Simulation summary

Crystal, Space group, Case, Theory, Remark, Result
C4GeSnTa4, "P3m1, trigonal", +2.25% shear strain between [11-20] and [1-100], DFT (PBEsol), -, mean distance to the nearest neighbour 2.134 Å; shortest distance from Ge to its first shell of neighbours 2.665 Å; longest distance from Ge to its first shell of neighbours 2.768 Å
AlGa2InO6, "R3, rhombohedral", "-4.5% biaxial strain in the (0001) plane, other dimensions held", DFT (PBEsol), -, mean distance to the nearest neighbour 1.874 Å; shortest distance from O to its first shell of neighbours 1.844 Å; longest distance from O to its first shell of neighbours 2.214 Å
Au2O3Te, "Pma2, orthorhombic", on the lattice of Ag2TeO3, rev-vdW-DF2, -, mean distance to the nearest neighbour 2.047 Å; mean distance from the Au site to its 6 nearest neighbours 2.601 Å
Al2NP, R-3m, "+1.5% uniaxial strain along [1-100], other dimensions held", DFT (PBEsol), -, mean distance to the nearest neighbour 2.218 Å; shortest distance from N to its first shell of neighbours 2.149 Å; longest distance from N to its first shell of neighbours 2.195 Å
Ge3Se4Sn, -, "nanosheet, +1.6% biaxial strain in its plane", DFT (PBE), -, mean distance to the nearest neighbour 2.578 Å; height between the outermost atoms 2.738 Å; shortest distance from Se to its first shell of neighbours 2.526 Å; longest distance from Se to its first shell of neighbours 3.194 Å
S2Se2SnTi, -, "nanosheet, +0.5% biaxial strain in its plane", DFT-LDA, -, mean distance to the nearest neighbour 2.482 Å; height between the outermost atoms 3.147 Å; shortest distance from Se to its first shell of neighbours 2.544 Å; longest distance from Se to its first shell of neighbours 2.712 Å
Cd3STe5Zn3, "Cm, monoclinic", "-1.5% biaxial strain in the (001) plane, other dimensions held", DFT (PBEsol), -, mean distance to the nearest neighbour 2.566 Å; shortest distance from S to its first shell of neighbours 2.415 Å; longest distance from S to its first shell of neighbours 2.527 Å
Pt4ScZr, "F-43m, cubic", on the lattice of ScZrIr4, DFT (PBEsol), -, mean distance to the nearest neighbour 2.740 Å; mean distance from the Pt site to its 6 nearest neighbours 2.593 Å
Br6FeV, -, "nanosheet, +1.6% biaxial strain in its plane", DFT (PBEsol), not the ground state, mean distance to the nearest neighbour 2.498 Å; height between the outermost atoms 2.856 Å; shortest distance from Br to its first shell of neighbours 2.492 Å; longest distance from Br to its first shell of neighbours 2.539 Å
CdMgSTe, "R3m, rhombohedral", "+1% biaxial strain in the (11-20) plane, other dimensions held", DFT (PBE), -, mean distance to the nearest neighbour 2.642 Å; shortest distance from Te to its first shell of neighbours 2.800 Å; longest distance from Te to its first shell of neighbours 2.849 Å
AlCuNi, "F-43m, cubic", on the lattice of RuCuAl, DFT (PBEsol), -, mean distance to the nearest neighbour 2.427 Å; mean distance from the Ni site to its 4 nearest neighbours 2.427 Å
Co6Ge6Y, "P6/mmm, hexagonal", on the lattice of ScCo6Ge6, DFT (PBE), -, mean distance to the nearest neighbour 2.443 Å; mean distance from the Y site to its 20 nearest neighbours 3.058 Å
S5SeTe2Zr4, -, nanosheet, DFT (PBE), -, mean distance to the nearest neighbour 2.633 Å; height between the outermost atoms 3.595 Å; lattice constant a 3.747 Å; lattice constant b 13.04 Å; mean distance from the Zr site to its 6 nearest neighbours 2.677 Å
CuIn2Ni3, "P-6m2, hexagonal", "+1% biaxial strain in the (0001) plane, other dimensions held", DFT (PBEsol), -, mean distance to the nearest neighbour 2.501 Å; shortest distance from In to its first shell of neighbours 2.569 Å; longest distance from In to its first shell of neighbours 2.576 Å
strontium tin oxide, "Pm-3m, cubic", on the lattice of BaSnO3, DFT (PBE), -, mean distance to the nearest neighbour 2.268 Å; mean distance from the Sr site to its 12 nearest neighbours 2.962 Å
PbSi2, C2/m, on the lattice of SnSi2, DFT (PBE), -, mean distance to the nearest neighbour 2.425 Å; mean distance from the Pb site to its 4 nearest neighbours 2.705 Å